Simulation summary

Task: estimate the r2SCAN result for Ga3O3(PO4) [R3m].
Answer: shear modulus μ 68 GPa and elastic modulus 179 GPa

Task: estimate the r2SCAN result for Ca2LaCu6 [P6/mmm].
Answer: shear modulus μ 20 GPa and elastic modulus 53 GPa

Q: What does r²SCAN+rVV10 give for AlRbF4 [Cmcm]?
A: The shear modulus μ is 14.9 GPa and the elastic modulus is 39.9 GPa.

Task: estimate the r²SCAN+U result for CoU2O6 [P321].
Answer: shear modulus μ 57 GPa and elastic modulus 153 GPa